At the DFT (PBEsol) level, MoPd2 [Cmcm] shows a volume of 14.6 Å³ per atom.

According to DFT (PBEsol), the (110) tetragonal Au₂NiZn surface [P4mm] (4.0 Å film) (remark: doubtful) has an average DOS within approximately ±0.2 eV of the Fermi level of 0.573 states/eV per atom.

At the DFT (r2SCAN) level, tetragonal CsK₃N₈V₄ [P4̄m2] shows a volume of 17.5 Å³ per atom.

At the WC level, the (100) tetragonal Rh₈V surface [I4/mmm] (8.0 Å film) shows a work function φ of 4.25 eV.

According to DFT (PBEsol), a neutral Sr vacancy in SrScPO [Pmc21] (32-atom cell, from the pure elements) has a defect formation enthalpy ΔH_f of 5.70 eV.

According to r2SCAN+D3(BJ)-ATM, orthorhombic HfP₂S₆ [Fdd2] has a calculated width of the largest electronic gap close to E_F of 2.636 eV and a calculated HOMO-LUMO gap of 2.636 eV.

According to hybrid DFT (HSE06), the (010) monoclinic HfNb₂Sn surface [P2₁/m] (5.4 Å film) has an average DOS within approximately ±0.2 eV of the Fermi level of 0.820 states/eV per atom.

According to DFT (r2SCAN), the (100) surface of LaNiAgSi2 [P4/nmm] (6.3 Å film) (remark: doubtful) has an average DOS within approximately ±0.2 eV of the Fermi level of 0.665 states/eV per atom.

At the r2SCAN+rVV10 level, the (110) tetragonal AlNbNi₂ surface [P4/mmm] (9.8 Å film) shows a work function φ of 4.46 eV.

In the lab, Fe (Im-3m) shows a mean surface energy of 1.95 J/m² (in ultra high vacuum or helium). At the rMS-RPBEl level, the (111) cubic Fe surface [Fm3̄m] (7.9 Å film) (remark: doubtful) shows a surface energy γ of 2.37 J/m2.

At the r2SCAN+rVV10 level, a neutral missing nickel atom (site 1 of 4) in tetragonal Ga₂MoNi₉ [P4/mmm] (48-atom cell) shows an average DOS within approximately ±0.4 eV of the Fermi level of 0.694 states/eV per atom.

According to RS-DDH, a neutral missing antimony atom in rhombohedral BrSbSr₂ [R3̄m] (28-atom cell) has a largest atomic spin magnetic moment of 0.009 μ_B.

According to SCAN+rVV10, the (110) tetragonal AlMgRh₂ surface [P4/mmm] (8.5 Å film) has an average DOS within approximately ±0.2 eV of the Fermi level of 0.499 states/eV per atom.

At the DFT (r2SCAN) level, the (010) orthorhombic Ca₃Cu₂O₅ surface [Immm] (3.8 Å film) shows a VBM depth below vacuum of 4.10 eV.

According to DFT (r2SCAN), CdZn7S6Se2 [P1] has a cell length a of 3.892 Å, a unit-cell parameter b of 6.774 Å and a unit-cell parameter c of 13.34 Å.

At the hybrid DFT (HSE06) level, germanium substituting for antimony in a sheet of Bi₄Sb₂SeTe₈ (1 in 4) shows a calculated width of the largest electronic gap close to E_F of 0.941 eV and a calculated HOMO-LUMO gap of 0.000 eV.

At the hybrid DFT (HSE06) level, a neutral missing rubidium atom in tetragonal Br₄Cl₂NiRb₂ [I4/mmm] (36-atom cell) (remark: doubtful: a missing or small moment may come from starting with too little spin, or none) shows a calculated width of the largest electronic gap close to E_F of 0.768 eV and a calculated HOMO-LUMO gap of 0.000 eV.

According to DFT (r2SCAN), the (110) tetragonal Al₅CuMn₄ surface [P4/mmm] (5.8 Å film) (remark: doubtful) has a surface energy γ of 1.62 J/m2.

According to hybrid DFT (HSE06), monoclinic Li₂O₃Pt [C2/m] (remark: doubtful) has a hole effective mass (harmonic mean over directions) of 1.907 m_0.

At the DFT (PBEsol) level, a neutral missing zirconium atom (site 4 of 4) in orthorhombic C₂N₃VZr₄ [Imm2] (30-atom cell, from the pure elements) shows a defect formation enthalpy ΔH_f of 3.87 eV.

According to r2SCAN+rVV10, the (001) orthorhombic Ni₅Si surface [Pmmn] (9.8 Å film) has a surface energy γ of 2.87 J/m2.

According to DFT (r2SCAN), the (0001) surface of Mg3La [P63/mmc] (10.5 Å film) has a work function φ of 3.31 eV.

According to DFT (r2SCAN), calcium substituting for magnesium in orthorhombic AsMgPSn [I2₁2₁2₁] (1 in 10) has a cell length a of 6.001 Å, a unit-cell parameter b of 6.075 Å, a unit-cell parameter c of 11.71 Å, an average distance from the dopant site to its 4 nearest neighbors of 2.794 Å and a relative change in volume per atom of 1.506 %.

According to PET-OMat-S (machine-learned potential), Nb5Cu [P4/mmm] has a G_Hill of 30.48 GPa, a Young's modulus E in the Hill approximation of 86.25 GPa, an elastic constant C11 of 222.6 GPa, an elastic constant C12 of 152.6 GPa, an elastic constant C13 of 127.9 GPa and an elastic constant C33 of 258.4 GPa.

At the DFT (r2SCAN) level, a neutral gallium antisite on the platinum site in tetragonal FeGaPt₂ [I4/mmm] (32-atom cell, from the pure elements) shows a defect formation enthalpy ΔH_f of 1.30 eV.

According to DFT (r2SCAN), the (101̄1) trigonal CaP₂Zn₂ surface [P3̄m1] (9.2 Å film) has a conduction band minimum below the vacuum level of 3.77 eV.

At the r2SCAN+D4+SOC level, P substituting for Se (next to 4 Hg) in MgHg3Se2Te2 [Pmm2] (1 in 8) (remark: doubtful: it includes the strain energy of another functional's geometry) shows an energy of substitution of 1.12 eV.

According to SevenNet-0 (machine-learned potential), the (010) orthorhombic Cu₂GeS₂Se surface [Imm2] (16.8 Å film) has a surface energy γ of 0.27 J/m2.

According to LAK, orthorhombic BrClO₂Tl₂ [Pmm2] has an electron band mass of 0.25 m_0.

According to WC, the (010) surface of Au3Sn2Bi [P21/m] (6.3 Å film) (remark: doubtful) has an average DOS within approximately ±0.2 eV of the Fermi level of 0.428 states/eV per atom.

At the PBEsol+U level, monoclinic HfMnO₄ [P2/c] (remark: not the ground state) shows a largest atomic spin magnetic moment of 3.084 μ_B.

At the SCAN level, tetragonal Al₅Co [I4/mcm] shows an average DOS within approximately ±0.4 eV of the Fermi level of 0.308 states/eV per atom.